DFT results

compound, space group, functional, result
monoclinic AuFe3Pd6, P2_1/m, r2SCAN, nearest neighbours (Fe–Pd) 2.54 Å; nearest neighbours (Pd–Pd) 2.68 Å; nearest neighbours (Pd–Au) 2.72 Å
orthorhombic GaLa6Si2, Immm, r2SCAN, nearest neighbours (Si–Si) 2.37 Å; nearest neighbours (La–Si) 3.08 Å; nearest neighbours (La–Ga) 3.21 Å